Simulation summary

We ran HSE on a complex of substitutional boron on the aluminum site and substitutional calcium on the aluminum site in AlN (charge +1, spin 1, about C1 symmetry, nucleus: Al with 4 N at 1.83 to 1.91 Å, 1.91 Å from the atom with the most spin) (remark: the isotropic part lacks core polarization) and found that its isotropic hyperfine parameter a for ²⁷Al is -12.9 MHz and its ²⁷Al anisotropic hyperfine constant b (A∥ = a + 2b) is 0.72 MHz. We ran r2SCAN on HSE06 geometries on Ta on Al's site in alpha-Al2O3 (R-3c) (charge +1, spin 1/2, about C1 symmetry, nucleus: Al with 6 O at 1.85 to 1.98 Å, 3.59 Å from the atom with the most spin) (remark: the isotropic part lacks core polarization) and found that its isotropic hyperfine parameter a for ²⁷Al is 16.8 MHz and its ²⁷Al anisotropic hyperfine constant b (A∥ = a + 2b) is 1.10 MHz.